First-principles data

[HSE06] Pb₂CdSn₃S₆ (P-1, no. 2), neutral tin monovacancy (5-fold site), 36-site supercell: theoretical widest gap in the density of states around E_F = 0.208 eV, theoretical energy separation between the highest filled and lowest empty states = 0.151 eV
[r²SCAN] Ga2Al4AsSb5 (C2), neutral Sb-on-Al antisite (next to 4 Sb), 36-atom cell: theoretical widest gap in the density of states around E_F = 0.303 eV, theoretical energy separation between the highest filled and lowest empty states = 0.000 eV
[HSE06] RbTlC2O6 (R-3), neutral Rb vacancy, 40-atom cell: theoretical widest gap in the density of states around E_F = 3.009 eV, theoretical energy separation between the highest filled and lowest empty states = 0.000 eV, M_tot per cell = 1 Bohr magnetons, largest local magnetic moment (spin contribution) = 0.064 Bohr magnetons
[HSE06] ordered Cd₀.₅Hg₀.₅S (Pna2₁, no. 33): theoretical widest gap in the density of states around E_F = 1.295 eV, theoretical energy separation between the highest filled and lowest empty states = 1.295 eV
[r2SCAN+D3(BJ)] β-YDS, rhodium substituting for yttrium, substituted fraction x = 1/6: theoretical widest gap in the density of states around E_F = 2.491 eV, theoretical energy separation between the highest filled and lowest empty states = 2.491 eV
[PBEsol] scheelite-type SrMoO4 (I41/a), Re substituting for Sr, 1 in 4 (remark: doubtful: the moment doesn't fit the electron count, so bands are partly filled on this k-mesh): theoretical widest gap in the density of states around E_F = 1.710 eV, theoretical energy separation between the highest filled and lowest empty states = 0.000 eV
[HISS] antiperovskite Ca3SnO (Pm-3m): theoretical widest gap in the density of states around E_F = 0.715 eV, theoretical energy separation between the highest filled and lowest empty states = 0.715 eV
[r2SCAN0] La₃MnAlS₇ (P6₃, no. 173) (remark: not the ground state): theoretical widest gap in the density of states around E_F = 3.819 eV, theoretical energy separation between the highest filled and lowest empty states = 3.819 eV, largest local magnetic moment (spin contribution) = 4.559 Bohr magnetons
[r²SCAN] stannite-type CZGS, bismuth substituting for zinc, substituted fraction x = 1/4: theoretical widest gap in the density of states around E_F = 0.586 eV, theoretical energy separation between the highest filled and lowest empty states = 0.000 eV [experimental value: undoped Cu2ZnGeS4 (stannite, I-42m): band gap = 2.25 eV (300 K, direct)]
[HSE12s] La2W2O9 (P-1), Ti substituting for W (5-fold site), 1 in 4: theoretical widest gap in the density of states around E_F = 5.158 eV, theoretical energy separation between the highest filled and lowest empty states = 5.158 eV
[MS-B86bl] SnPtO₄, neutral oxygen monovacancy (next to 1 Pt and 2 Sn) in a sheet, 36-site supercell: theoretical widest gap in the density of states around E_F = 1.944 eV, theoretical energy separation between the highest filled and lowest empty states = 1.944 eV
[HSE06] Cd₄Zn₃S₄Se₃ (R3m, no. 160), bromine substituting for sulfur (site 3 of 4), substituted fraction x = 1/12: theoretical widest gap in the density of states around E_F = 1.373 eV, theoretical energy separation between the highest filled and lowest empty states = 0.000 eV
[HSE06] KIBr₆ (P-1, no. 2), neutral bromine monovacancy (next to 1 I), 24-site supercell: theoretical widest gap in the density of states around E_F = 1.722 eV, theoretical energy separation between the highest filled and lowest empty states = 1.722 eV, M_tot per cell = 1 Bohr magnetons, largest local magnetic moment (spin contribution) = 0.473 Bohr magnetons
[HSE06] BaTiN₂ (P4/nmm, no. 129): theoretical widest gap in the density of states around E_F = 1.747 eV, theoretical energy separation between the highest filled and lowest empty states = 1.747 eV
[r2SCAN+D3(BJ)] SrZrGe₂O₇ (C2, no. 5), gallium substituting for germanium, substituted fraction x = 1/6: theoretical widest gap in the density of states around E_F = 4.052 eV, theoretical energy separation between the highest filled and lowest empty states = 0.586 eV
[HSE06] lithium niobate-type zinc metagermanate: theoretical widest gap in the density of states around E_F = 3.623 eV, theoretical energy separation between the highest filled and lowest empty states = 3.623 eV